Calculated properties

formula  symmetry  system  theory  remark  result
α-quartz silicon dioxide  -  point defect Sb_{Si}, charge 0, spin 1/2, about C1 symmetry, nucleus: Si with 4 O at 1.60 to 1.63 Å, 3.08 Å from the atom with the most spin  PBEsol on HSE06 geometries  the isotropic part lacks core polarization  isotropic ²⁹Si hyperfine coupling a 8.06 MHz; axial ²⁹Si hyperfine coupling b (A∥ = a + 2b) -0.66 MHz
a 2-atom Cu cluster on Si(110), with one H on each top Si atom  -  lowest form found, unreacted with the surface  r2SCAN+rVV10  this method missed its lab check; rests on an intact structure that is metastable against reacting with the surface  binding energy per atom against isolated adatoms (positive if bound) 0.26 eV; energy to detach one atom as an isolated adatom 0.52 eV; energy per atom relative to the bulk metal 2.09 eV; binding energy per atom against free atoms (positive if bound) 2.05 eV
InN(0001) with co-adsorbed H on surrounding sites  -  reaction Al(CH3)3(g) + NH2* → NH(Al(CH3)2)* + CH4(g) (exchange with a surface group; the two bonds swap partners) at a surface In atom, H-covered to 0.75 monolayer, next to an H-covered In, 1.30 nm² periodic surface cell  r2SCAN+rVV10  other bonds change too; the surface rearranged as it relaxed  Al-N distance at the transition state (a bond that the reaction forms) 1.88 Å; C-H distance at the transition state (a bond that the reaction forms) 1.41 Å; Al-C distance at the transition state (a bond that the reaction breaks) 2.17 Å; N-H distance at the transition state (a bond that the reaction breaks) 1.38 Å; lower bound on the transition state's imaginary frequency 1387 cm-1
clean W(110) surface  -  reaction Si2Cl6 → Si(SiCl3)Cl2* + Cl* at a full inhibitor layer of aniline (bound by aniline → C6H6N* + ½ H2; 2.0 per nm²), 1.48 nm² supercell  rev-vdW-DF2//r2SCAN+rVV10  not checked against measurements; other bonds change too  reaction energy (from the separated reactants to the adsorbed products) -2.23 eV
a-InGaZnO₄ (low density, 5.53 g/cc)  -  In atom (neighbours O at 2.09, 2.10, 2.17, 2.21, 2.32 and 2.40 Å; nearest metal Zn at 3.06 Å; 7.09 Å from the defect) at an O vacancy holding one H (charge 0; as H on metal; the missing O was bonded to 1 In, 2 Ga and 1 Zn; nearest metals Ga at 1.8 Å, In at 2.5 Å, Ga at 2.6 Å, Zn at 2.6 Å and Zn at 3.3 Å)  LAK on r2SCAN geometries  not checked against measurements; a learned potential made the glass; it may ionize in a larger cell; the isotropic part lacks core polarization; this form is never the stable one in HSE06  isotropic ¹¹⁵In hyperfine coupling 44.2 MHz; principal ¹¹⁵In hyperfine value (smallest in size) 43.8 MHz; principal ¹¹⁵In hyperfine value (middle in size) 43.9 MHz; principal ¹¹⁵In hyperfine value (largest in size) 45.0 MHz
iridium ditelluride (IrTe₂)  C2/m  r²SCAN geometry, b < c < a setting  r2SCAN + Boltzmann transport with a constant relaxation time  this method missed its lab check on Hall coefficients for a constant mean free path; so anisotropic that a polycrystal's value can lie far from the mean  ordinary weak-field Hall coefficient at 295 K (negative if electron-like) (averaged over directions) -1.82 ×10⁻¹⁰ m³/C
wurtzite aluminium nitride  P6₃mc  point defect C_{N}, ground-state configuration in each charge state  HSE06  not checked against measurements  lowest principal value of the elastic dipole (positive if it expands the crystal) (charge -1, Fermi level at the valence band top) -0.7 eV; middle principal value of the elastic dipole (positive if it expands the crystal) (charge -1, Fermi level at the valence band top) 9.8 eV; highest principal value of the elastic dipole (positive if it expands the crystal) (charge -1, Fermi level at the valence band top) 9.8 eV
adsorbed cyclo[CH₂CH₂CHCHCH] on the Al-terminated RuAl(100) surface  -  -  optB88-vdW//rev-vdW-DF2  the same calculation in rev-vdW-DF2 missed its lab check  formation energy (against CH4(g) and H2(g)) 4.12 eV
clean C54 TiSi₂(001) surface  -  surface Ti atom (bonded to 7 Si, and to O of the adsorbate; 0.1 Å below the adsorbate-free surface's top heavy atom) beside reacted O3 (split into 3 × O (on Si and Ti)), at a coverage of 0.64/nm²  RPBE ΔSCF on r2SCAN+rVV10 geometries  its lab check passed, but had no case like this; the thin slab distorts; the surface is metastable, as it has a lower form; other products may be lower  core-level Ti 2p3/2 binding-energy shift (relative to the substrate's own line) 0.36 eV
Cu on Ni's site in amorphous Ni50Ta50  -  mean over sites  PBEsol on r2SCAN geometries  not checked against measurements; a learned potential made the glass; only 2 sites gave a value  substitution energy (against bulk Cu and bulk Ni) 0.64 eV
Zn_Mo point defect in suspended monolayer 2H-MoTe₂  -  -  HSE06  the spin is unsure; may be a broken-symmetry spin state; such sites, shapes and spins missed their lab check  net spin moment (charge -1) 1 μB; net spin moment (charge -2) 2 μB
Al(CH3)ClI adsorbed on Al/Sc-terminated Al3Sc(111)  -  -  detailed balance with unit sticking on r2SCAN+rVV10//rev-vdW-DF2  the same calculation in rev-vdW-DF2 missed its lab check on binding energies; some starts fell apart, so it may be short-lived  log10 of the desorption rate constant in s⁻¹ (200 °C) -4.8; log10 of the desorption rate constant in s⁻¹ (300 °C) -0.9; log10 of the desorption rate constant in s⁻¹ (400 °C) 1.7